Compound & Space group & Case & Theory & Result \\
\hline
H4Si & C2/c & pressurized to 6 GPa & HSE06+BSE & median of the optical transition energies 7.252 eV \\
BeTe & F-43m & -0.8% biaxial strain in the (111) plane & HSE06 & mean atomic volume 22 Å³ per atom \\
AlAs3Ga4Sb2 & Imm2 & - & PBEsol & K_0 61 GPa \\
Pd2PtV3 & P4/mmm & - & r2SCAN & E_form -0.3 eV per atom \\